Calculated properties

Q: What does r²SCAN give for an O atom (bonded to 1 Ga and 2 Zn; 3.56 Å from the defect) at an O vacancy (charge +2; the missing O was bonded to 1 Ga and 2 Zn; nearest metals Zn at 2.5 Å, Zn at 2.5 Å, Ga at 2.9 Å, Ga at 3.1 Å and Ga at 3.4 Å) in amorphous Ga-Zn-O with Ga:Zn = 1:2 (remark: such values missed their lab check; a learned potential made the glass; includes a lasting rearrangement of the glass)?
A: The ¹⁷O QCC (C_Q) is 5.29 MHz and the EFG asymmetry parameter η is 0.63.